ordered SnSe0.5S1.5 (R-3m) / PBEsol+D3(BJ) / E_f: -0.5 eV atom⁻¹
TiRuGe (P-6m2) / OFR2 / E_f: -0.5 eV atom⁻¹
PtCo2Si2 (P4/mbm) / HSE06 (remark: doubtful: it includes the strain energy of another functional's geometry) / E_f: -0.3 eV atom⁻¹
LiIrS2 (R-3m) / LDA (remark: doubtful: it includes the strain energy of another functional's geometry) / E_f: -0.8 eV atom⁻¹
YCuIn (P-62m) / TM / E_f: -0.5 eV atom⁻¹
Ni3PdSi8 (Pm-3m) / r2SCAN / E_f: -0.3 eV atom⁻¹
W2Mo2Se5Te3 (P3m1) / optB88-vdW (remark: doubtful: it includes the strain energy of another functional's geometry) / E_f: -0.4 eV atom⁻¹
SnPb5Si2 (I-4) / PBEsol / E_f: 0.4 eV atom⁻¹